Calculated properties

wurtzite ZnO [P63mc], Cu on Zn's site next to Na on Zn's site, charge 0, spin 1, about Cs symmetry, nucleus: Zn with 4 O at 1.95 to 2.04 Å, 3.23 Å from the atom with the most spin, mean of 2 alike by HSE06 hybrid DFT → ⁶⁷Zn electric quadrupole coupling e²qQ/h 12.2 MHz, quadrupole asymmetry parameter 0.38, atomic spin population (Voronoi partitioning) 0.005 electrons, s contribution to the site's PAW-sphere spin magnetisation -0.002 electrons, Nd↑ − Nd↓ in the atom's PAW sphere 0.007 electrons
bixbyite indium sesquioxide [Ia-3], zinc–aluminum defect pair (Zn_{In}–Al_{In}), charge 0, spin 1/2, on the In site with 6 O at a mean 2.18 Å and the In site with 6 O at a mean 2.19 Å, about C1 symmetry, nucleus: Zn with 4 O at 2.01 to 2.14 Å, part of the defect, 2.65 Å from the atom with the most spin by DD-PBE0 on HSE06 geometries (remark: a lower, rearranged state exists) → ⁶⁷Zn electric quadrupole coupling e²qQ/h -19.5 MHz, atomic spin population (Voronoi partitioning) -0.001 electrons